Task: estimate the r2SCAN+rVV10 result for a surface Zr atom (bonded to 6 O, and to O of the adsorbate; 1.7 Å below the adsorbate-free surface's top heavy atom) beside reacted BuPO3H2 (split into C4H10O3P (on Zr) and H (on O)) on hydroxylated m-ZrO2(-111) at a bridging OH coverage of 4.5 nm⁻² (coverage 0.75 per nm²) (remark: other products may be lower).
Answer: shortest bond length Zr-O 2.09 Å, longest bond length Zr-O 2.27 Å and bond length Zr-O (to the adsorbate) 2.15 Å